Formula; Case; Functional; Remark; Result
a-In–Ga–Zn–O with cation ratio In:Ga:Zn = 1:1:2; "Zn atom (bonded to 3 O; to 4 O without the defect; 2.50 Å from the defect) at an O vacancy holding one H (charge +1; as H on metal; the missing O was bonded to 1 In and 3 Zn; nearest metals Zn at 1.8 Å, In at 2.1 Å, Zn at 2.3 Å, Zn at 2.5 Å and Zn at 3.6 Å)"; r2SCAN; "not checked against measurements; a learned potential made the glass; without the cell's charged background, about 0.2 eV higher per unit of positive charge; with the core hole its sign may differ"; "initial-state contribution to the Zn 1s binding energy shift from the average over Zn atoms in the defect-free film 1.04 eV; Zn 1s binding energy shift in the initial-state approximation, relative to the same atom without the defect 0.94 eV"
bare Cu(111) vs. methylated a-SiO2 as a SiOCH model (2.8 nm⁻² Si-CH3, 1.4 nm⁻² OH); "initial uptake of bis(diethylamino)silane after the inhibitor (dimethylamino)trimethylsilane (100 Pa; a full layer wherever it stays), partial pressure of the precursor: 10 Pa"; transition-state theory on optB88-vdW//r2SCAN+rVV10 (no better than guessing on published processes); "r2SCAN+rVV10 missed its lab check on sticking probabilities; first steps on ideal surfaces, not a film's selectivity; one patch of a glass that a learned potential made; the slab may have a lower form; this approach missed its lab check on selectivity; uptake on Cu(111) may be too high; uptake on SiOCH is rough"; "orders of magnitude by which uptake on Cu(111) is faster than on SiOCH at 150 °C 8.2; orders of magnitude by which uptake on Cu(111) is faster than on SiOCH at 250 °C 8.0; orders of magnitude by which uptake on Cu(111) is faster than on SiOCH at 350 °C 7.9"